Within HSE06, AgRhTeO6 (P-31c) is found to have a theoretical least direct gap of 0.54 eV. Within HSE06, monoclinic Co2Cs3F9 (C2/c) is found to have a theoretical least direct gap of 3.96 eV. Within r²SCAN, hexagonal CePdSb (P63/mmc) is found to have a theoretical least direct gap of 0.07 eV and a theoretical band gap with spin-orbit coupling of 0.00 eV. As measured, TiO2 (I41/amd) has a smallest direct gap of 3.5 eV (anatase) and a band gap of 3.2 eV (anatase, bulk). anatase titanium dioxide (I41/amd) was studied in HSE06, where its theoretical least direct gap equals 3.99 eV and its theoretical band gap with spin-orbit coupling equals 3.64 eV. Within HSE06, CsRbNaAs (P-3m1) is found to have a theoretical least direct gap of 0.86 eV and a theoretical band gap with spin-orbit coupling of 0.79 eV. Within HSE06, Cl6Cs2GdLi elpasolite is found to have a theoretical least direct gap of 6.13 eV. Within HSE06, monoclinic FeOF (iron oxyfluoride) (P21) is found to have a theoretical least direct gap of 3.58 eV. monoclinic B2CoO16S4 (P21/c) was studied in r2SCAN+U, where its theoretical least direct gap equals 3.90 eV. Pb2SnO4 (P42/mbc) was studied in r²SCAN, where its theoretical least direct gap equals 2.78 eV and its theoretical band gap with spin-orbit coupling equals 2.55 eV. Within r²SCAN, cubic HLi6O5P (F-43m) is found to have a theoretical least direct gap of 5.33 eV. monoclinic BaK2Se4Th (P2/m) was studied in HSE06, where its theoretical least direct gap equals 2.72 eV, its theoretical band gap with spin-orbit coupling equals 2.63 eV and its theoretical least direct gap with spin-orbit coupling equals 2.63 eV. Cs4Tc6S13 (C2/c) was studied in HSE06, where its theoretical least direct gap equals 1.69 eV and its theoretical band gap with spin-orbit coupling equals 1.69 eV.